Calculated properties

Q: What does r2SCAN give for Cu2SSe3SiZn (Cm)?
A: The max. polar LO freq. is 475 cm⁻¹.

Q: What does r2SCAN and HSE06 give for BaGd2O10Si3 (P21/m)?
A: The max. polar LO freq. is 1077 cm⁻¹.

Task: estimate the r2SCAN and r2SCAN+rVV10 result for Mg(XeF2)2(AsF6)2 (Pbam).
Answer: max. polar LO freq. 761 cm⁻¹

Task: estimate the r2SCAN result for ilmenite-type LiNbO3 (R-3).
Answer: max. polar LO freq. 825 cm⁻¹

Q: What does r2SCAN give for Mg2O8Ti3 (C2/m)?
A: The max. polar LO freq. is 773 cm⁻¹.

Q: What does r2SCAN+U and HSE06 give for BaF8Fe2 (C2)?
A: The max. polar LO freq. is 612 cm⁻¹.

Q: What does r2SCAN give for Lu2O7Ti2 (P21)?
A: The max. polar LO freq. is 854 cm⁻¹.

Task: estimate the r2SCAN and HSE06 result for MgMnCr4Se8 (F-43m).
Answer: max. polar LO freq. 312 cm⁻¹

Task: estimate the r2SCAN+rVV10 and HSE06 result for BaCaMnSe3 (Cmcm).
Answer: max. polar LO freq. 265 cm⁻¹

Q: What does r2SCAN give for Mg2OSe (Pmmn)?
A: The max. polar LO freq. is 617 cm⁻¹.

Q: What does r2SCAN give for CTAS (Al3Ca3O14Si2Ta)?
A: The max. polar LO freq. is 1054 cm⁻¹.

Q: What does r2SCAN and r2SCAN+rVV10 give for LiUO2(AsO4)·4H2O (P4/n)?
A: The max. polar LO freq. is 3522 cm⁻¹.